rock-salt MgO:(Li,F) with 2 Li_Mg and 2 F_O in 16 formula units, lowest arrangement found, stress-free, space group Fmmm; r²SCAN+rVV10 (remark: not checked against measurements); effective coordination number of Li 5.3; largest deviation of Li from its ideal lattice site 0.19 Å; largest deviation of F from its ideal lattice site 0.08 Å; largest deviation of O from its ideal lattice site 0.03 Å
halite-structure MgO with 2 Nb plus 6 Li on the Mg sublattice, 16 formula units per cell, lowest arrangement found, stress-free, space group Fmmm; r²SCAN+rVV10 (remark: not checked against measurements); effective coordination number of Li 5.3; largest deviation of Li from its ideal lattice site 0.21 Å; average Nb bond length 1.960 Å; length of the shortest bond to any niobium atom 1.904 Å; effective coordination number of Nb 5.1; largest deviation of Nb from its ideal lattice site 0.22 Å